Computed values

revTPSS predicts that Co2Pt3PdNi2 intermetallic (Pmm2, No. 25) (-3% biaxial strain in the (100) plane) has a near-Fermi-level density of states (DOS, window half-width ≈ 0.2 eV) of 1.122 states/eV per atom, a spin polarization near the Fermi level of -59.78 % and a maximum site-projected spin moment of 1.966 μB. TPSS predicts that FeCo2NiB2 (iron cobalt nickel boride) (Fmm2, No. 42) (-3% biaxial strain in the (100) plane) has a theoretical band gap of 0.00 eV. DFT (PBE) predicts that ilmenite-type MnGeO3 (R-3) (+1.6% biaxial strain in the (0001) plane) has a net magnetic moment μ of 0.00 μ_B/atom. SevenNet-0 (machine-learned potential) predicts that AuLi2Cl3 (Cmcm) has a min. optical phonon freq. at Γ (imag. as negative) of -97.05 cm^-1. PET-MAD-S 1.6 (machine-learned potential) predicts that AlAsBiIn (Pmm2, No. 25) has an enthalpy of formation of -0.21 eV atom⁻¹. rSCAN predicts that TiTaNbN3 (titanium tantalum niobium nitride) (C2/c, No. 15) (remark: doubtful: it includes the strain energy of another functional's geometry) has an energy relative to the Imm2 ordering of -14.30 meV per atom. DFT-LDA predicts that BrNNb (Pmn21, No. 31) has a near-Fermi-level density of states (DOS, window half-width ≈ 0.2 eV) of 0.459 states/eV per atom. DFT (PBEsol) gives Ga6N5P (P3m1, No. 156) (+2% biaxial strain in the (0001) plane) an atomic volume of 13.0 Å³/atom.